With r²SCAN+rVV10, we obtain for MoO2Cl2 adsorbed on a full inhibitor layer of ethanethiol (bound by EtSH + OH* → C2H5S* + H2O; 4.5 per nm²) on a-Al2O3 with a surface OH coverage of 7.2 per nm² (1.11 nm² cell) (remark: one patch of a glass that a learned potential made; the slab has a lower form) a shortest distance from the molecule's Cl to the surface's H of 2.09 Å, a shortest distance from the molecule's Mo to an inhibitor's S of 2.78 Å, a height of the precursor's Mo above the undisturbed layer's top heavy atom of 0.3 Å and a net Bader charge of the adsorbed molecule of -0.18 e.

With r²SCAN+rVV10 with HSE06 band edges, we obtain for the In_Mo defect in 2H-MoSe2 (remark: this method missed its lab check) a transition level above valence band (0/-1) of 0.52 eV and a transition level below conduction band (0/-1) of 0.87 eV.

Calculations on an O atom (bonded to 2 In and 1 Ga; 3.27 Å from the defect) at interstitial H (charge -1; as a hydroxyl; nearest metals Ga at 2.5 Å, Ga at 2.5 Å, In at 2.5 Å, In at 2.6 Å and In at 2.7 Å) in non-crystalline In-Ga oxide of metal composition In:Ga = 3:1 with r2SCAN meta-GGA (remark: such values missed their lab check; a learned potential made the glass; metals trap two of the electrons, and in HSE06 such forms are almost never as stable as charge +1) yield a quadrupole coupling C_Q of ¹⁷O of 4.01 MHz and a field-gradient asymmetry η of 0.81.

Calculations on interstitial H near the monoclinic HfO2(001)/amorphous SiO2 interface (3.4 Å into the amorphous SiO2 from interface 2, bonded to 1 O at charge +1, bonded to 1 Si at charge -1) with HSE06 hybrid DFT (remark: one site in one model; its depth differs with its charge; this method missed its lab check; includes rebonding) yield a mass-weighted displacement ΔQ between the charge states (+1/-1) of 12.3 amu^½ Å.

Calculations on vanadium incorporated on the molybdenum sublattice in MoSi2 (space group I4/mmm) with r²SCAN + defect scattering theory (remark: not checked against measurements; only the initial slope, as a whole at.% may add far less; may not be converged with the cell's size) yield a residual resistivity in the dilute limit (averaged over directions) of 17.8 μΩ cm per at.%, a residual resistivity in the dilute limit (along a) of 21.9 μΩ cm per at.% and a residual resistivity in the dilute limit (along c) of 9.50 μΩ cm per at.%.

Calculations on gaseous WH2F4 (name: tetrafluorodihydridotungsten) with ωB97M-V without VV10//ωB97X-D3(BJ) (remark: not checked against measurements) yield a mean static electronic polarizability of 6.78 Å³.

With ωB97X-D3(BJ), we obtain for gaseous IrCp(PF3)⁺ (doublet, cation of: (cyclopentadienyl)(trifluorophosphine)iridium) a Hirshfeld charge on the Ir atom of 0.27 e, a Hirshfeld charge on the cyclopentadienyl ligand of 0.48 e, a Hirshfeld charge on the trifluorophosphine ligand of 0.25 e, a Hirshfeld spin population on the Ir atom of 0.64, a Hirshfeld spin population on the cyclopentadienyl ligand of 0.27 and a Hirshfeld spin population on the trifluorophosphine ligand of 0.08.

With ωB97M-V//ωB97X-D3(BJ), we obtain for loss of F⁺ from gas-phase PHF⁺ leaving neutral PH (remark: not checked against measurements) a dissociation energy at 0 K of 12.97 eV.

With transition-state theory on HSE06-D3(BJ)//r²SCAN+rVV10, we obtain for the reaction O-H* + Hf(MeCp)2Me(OMe) → O-Hf(MeCp)2(OMe)* + CH4 (Hf(MeCp)2Me(OMe) = methoxo(methyl)bis(methylcyclopentadienyl)hafnium) at a full inhibitor layer of (dimethylamino)trimethylsilane (bound by SiMe3(NMe2) + H* → SiC3H9* + C2H7N; 2.8 per nm²) on a-SiO2 with a surface OH coverage of 4.1 per nm² (1.45 nm² cell, gas at 10 Pa) (remark: not checked against measurements; a structure isn't fully relaxed; from a constrained structure, not a true saddle; one patch of a glass that a learned potential made; the slab has a lower form; with estimated vibrations) a log10 of the rate constant of the reaction from the adsorbed state in s⁻¹ (250 °C) of -24.0.

Calculations on Re on Co's site in CoSi2 (space group Fm-3m) with RPBE (remark: not checked against measurements) yield a formation energy relative to that of Re's most stable site (extreme Co-rich limit, where a native defect costs no energy) of 1.09 eV, a formation energy relative to that of Re's most stable site (extreme Si-rich limit, where a native defect costs no energy) of 0.14 eV and a formation energy relative to that of Re's most stable site (chemical potentials midway between their two extremes) of 0.60 eV.

Calculations on Sn on Si's site in 3C-SiC (space group F-43m) (neutral) with HSE06 hybrid DFT (remark: from a small supercell, whose images affect the defect strongly) yield a distance from Sn to C (the 4 nearest C) of 2.08 Å and a stretching force constant between Sn and C (the 4 nearest C) of 13.0 eV/Å².

Calculations on the B_i defect in NiAl (space group Pm-3m) with DFT (PBEsol) (remark: not checked against measurements) yield a formation energy relative to that of B's most stable site (extreme Ni-rich limit, where a native defect costs no energy) of 1.92 eV, a formation energy relative to that of B's most stable site (extreme Al-rich limit, where a native defect costs no energy) of 1.21 eV and a formation energy relative to that of B's most stable site (chemical potentials midway between their two extremes) of 1.43 eV.

With r²SCAN+rVV10, we obtain for the etch step *TiF2 + HF(g) → *TiF2-F + H (on 1 F) (HF splitting its H-F bond) on fluorinated anatase TiO2(101), with 5.2 terminal F and 5.2 bridging F per nm² (1.16 nm² cell) a zero-point correction to the activation barrier (from the adsorbed state) of -0.04 eV, a zero-point correction to the transition-state energy (relative to the separated reactants) of 0.02 eV and a zero-point correction to the adsorption energy before reaction of 0.06 eV.

Calculations on a wurtzite GaN(0001) capacitor with Co(0001) electrodes under short-circuit boundary conditions (8 cation planes thick, hcp Co strained to fit the film, abrupt single-domain model, at the interface that the polarization points toward) with r²SCAN+rVV10 (remark: not checked against measurements; an electrode reconstructed) yield an areal density of contacts from the film's Ga to the electrode's Co of 34.2 per nm², a shortest length of contacts from the film's Ga to the electrode's Co of 2.48 Å and a mean length of contacts from the film's Ga to the electrode's Co of 2.74 Å.

With r²SCAN-D4//ωB97X-D3(BJ), we obtain for gas-phase ligand exchange between TaF5 and AlI3 to form TaF4I and AlFI2 (remark: not checked against measurements) a reaction enthalpy at 298 K of 13.5 kJ/mol.

With DFT-LDA, we obtain for w-Zn0.67Mg0.33O with 4.17% Zr and 4.17% compensating vacancies on the cation sublattice (stress-free, one quasi-random Zn28Mg16Zr2O48 cell, single domain) (remark: not checked against measurements) a piezoelectric constant e33 of 1.71 C/m², a piezoelectric constant e31 of -0.51 C/m², a piezoelectric constant e15 of -0.39 C/m² and a piezoelectric constant e31,f of a clamped film of -1.85 C/m².

With PBEsol + Boltzmann transport with a constant mean free path, we obtain for La3Pt4Zn4 (space group Immm) (r2SCAN structure, axes a < b < c) (remark: the same calculation in r2SCAN missed its lab check; the mean Hall coefficient's sign depends on the scattering that is assumed; so anisotropic that a polycrystal's value can lie far from the mean) an ordinary weak-field Hall coefficient at 295 K (negative if electron-like) (field along a) of 3.13 ×10⁻¹⁰ m³/C, an ordinary weak-field Hall coefficient at 295 K (negative if electron-like) (field along b) of -1.46 ×10⁻¹⁰ m³/C, an ordinary weak-field Hall coefficient at 295 K (negative if electron-like) (field along c) of -1.71 ×10⁻¹⁰ m³/C and an ordinary weak-field Hall coefficient at 295 K (negative if electron-like) (averaged over directions) of -0.011 ×10⁻¹⁰ m³/C.

Calculations on the reaction O-H* + HfCl4 → O-HfCl3* + HCl at a full inhibitor layer of (dimethylamino)trimethylsilane (bound by SiMe3(NMe2) + H* → SiC3H9* + C2H7N; 3.9 per nm²) on a-Ta2O5 with a surface OH coverage of 4.7 per nm² (1.27 nm² cell, gas at 10 Pa) with transition-state theory on optB88-vdW//r²SCAN+rVV10 (remark: not checked against measurements; a higher saddle may lie on the way; an unconfirmed saddle; one patch of a glass that a learned potential made; the slab has a lower form; with estimated vibrations) yield a log10 of the net rate per site in s⁻¹, ignoring competing reactions (150 °C) of -30.1, a log10 of the net rate per site in s⁻¹, ignoring competing reactions (250 °C) of -24.4 and a log10 of the net rate per site in s⁻¹, ignoring competing reactions (350 °C) of -20.6.

Calculations on the gas-phase dissociative ionization e⁻ + SiEt2Cl2 → SiEt2Cl + Cl⁺ + 2 e⁻ with CCSD(T)//ωB97X-D3(BJ) (remark: not checked against measurements) yield a thermochemical threshold energy at 0 K of 17.85 eV.

Calculations on ZnO:Hf (P6₃mc) with [Hf] = 8.8×10²⁰ cm⁻³ (2.08% of Zn sites) (periodic array of neutral dopants, at the undoped r2SCAN lattice, no spin-orbit coupling) with HSE06 on r²SCAN geometries (remark: not checked against measurements) yield a Fermi level above the conduction band edge (undoped host with as many electrons in jellium) of 1.507 eV.

With ωB97M-V//r²SCAN+rVV10, we obtain for the reaction O-H* + HfCp(NMe2)3 → O-Hf(C5H5)(NMe2)2* + HNMe2 (HfCp(NMe2)3 = (cyclopentadienyl)tris(dimethylamido)hafnium) at a full inhibitor layer of iodoethane (bound by EtI → C2H5* + I*; 1.7 per nm²) on amorphous HfO2 with 6.7 OH per nm² (1.19 nm² cell) (remark: not checked against measurements; one patch of a glass that a learned potential made) a reaction energy (from the separated reactants to the separated products) of -1.17 eV.

Calculations on a shorted capacitor of wurtzite Al0.67Sc0.33N (0001) on Ti-ended TiN(111) and under Al(111) (8 cation planes thick, ordered alloy with zigzag chains of the rarer cation, rock-salt TiN and fcc Al strained to fit the film, abrupt single-domain model, polarized toward the top interface, at the interface that the polarization points away from) with r²SCAN+rVV10 (remark: not checked against measurements; the bottom electrode is strained by up to 5.6%) yield an areal density of contacts from the film's N to the electrode's Ti of 25.3 per nm², a shortest length of contacts from the film's N to the electrode's Ti of 2.23 Å, a mean length of contacts from the film's N to the electrode's Ti of 2.31 Å, an areal density of contacts from the film's Al to the electrode's Ti of 14.5 per nm², a shortest length of contacts from the film's Al to the electrode's Ti of 2.63 Å and a mean length of contacts from the film's Al to the electrode's Ti of 2.86 Å.

Calculations on the gas-phase reaction BiH2(OEt) → BiH2(OH) + C2H4 with PBE0-D3(BJ) (remark: not checked against measurements) yield a reaction enthalpy at 298 K of 74.8 kJ/mol and a reaction entropy at 298 K and 1 bar of 157 J/(mol K).

With transition-state theory on ωB97M-V//PBE0-D3(BJ) with Lindemann falloff, we obtain for the gas-phase reaction SiCl3OCH(CH2N(CH3)2)(CH3) → CH3N(CH3)CH2CHCH2 + SiCl3OH (remark: this method missed its lab check on main-group rates) a log10 of the rate constant in s⁻¹ (300 °C, in 100 Pa of N2) of -7.6.